| Compound | Symmetry | System | Theory | Remark | Specific surface energy [J/m²] |
|---|---|---|---|---|---|
| TiTaW₂ | #44 | (010) surface, 6.8 Å film | vdW-DF2 | - | 2.30 |
| K3NbSe2Te2 | Fmm2 | (110) surface, 8.1 Å film | optPBE-vdW | doubtful: it includes the strain energy of another functional's geometry | 0.28 |
| Rh8Al | I4/mmm | (110) surface, 22.7 Å film | vdW-DF2 | doubtful: it includes the strain energy of another functional's geometry | 1.48 |
| Rb2IrO2F4 | C2/m | (110) surface, 15.5 Å film | DFT-PBEsol | - | 0.19 |
| YRu₂GeSi | #107 | (100) surface, 6.2 Å film | r2SCAN+rVV10 | doubtful: it includes the strain energy of another functional's geometry | 2.45 |
| Sc₈C₂N₃ | #12 | (110) surface, 11.0 Å film | DFT-r2SCAN | - | 1.71 |
| MgPd₂ | #62 | (001) surface, 4.1 Å film | DFT-r2SCAN | - | 1.48 |
| Zr₂AsN | #123 | (110) surface, 10.1 Å film | PET-OMat-S (machine-learned potential) | - | -0.28 |
| CoPd₃ | #123 | (110) surface, 7.6 Å film | HSE12s | doubtful: it includes the strain energy of another functional's geometry | 1.47 |
| VCu₂ | #191 | (101̄0) surface, 10.7 Å film | SevenNet-0 (machine-learned potential) | - | 1.82 |
| SrAgAl₂Si | #44 | (010) surface, 8.8 Å film | PET-MAD-S 1.6 (machine-learned potential) | - | 0.96 |
| LiLuF4 | I41/a | (101) surface, 9.2 Å film | WC | doubtful: it includes the strain energy of another functional's geometry | 1.09 |